Calculated properties

- Si(111) with one H on each top Si atom, etch step (*Si)3SiH + H2O(g) + H2O(g) → (*Si)2SiH(OH) + *SiH + H2O(g) (H2O breaking the Si-Si back bond, with a second H2O as the proton's relay), A = 1.15 nm² per surface cell: r²SCAN+rVV10 Si-O distance at the transition state (a bond that the reaction forms) 1.76 Å, O-H distance at the transition state (a bond that the reaction forms) 1.02 Å, Si-H distance at the transition state (a bond that the reaction forms) 1.86 Å, O-H distance at the transition state (a bond that the reaction breaks, shorter of two) 1.26 Å, O-H distance at the transition state (a bond that the reaction breaks, longer of two) 1.50 Å, Si-Si distance at the transition state (a bond that the reaction breaks) 2.91 Å